Computed values

crystal  system  theory  TS bond length of the new Ge-N bond [Å]  TS bond length of the new H-Al bond [Å]  TS bond length of the scissile Ge-H bond [Å]
clean AlN(11-20)  reaction GeH4(g) → GeH3* + H* (dissociative adsorption; GeH3 goes to the N atom and H to the Al atom) at two bonded surface atoms (bare Al and bare N), 1.07 nm² cell  r2SCAN+rVV10  2.21  1.93  1.66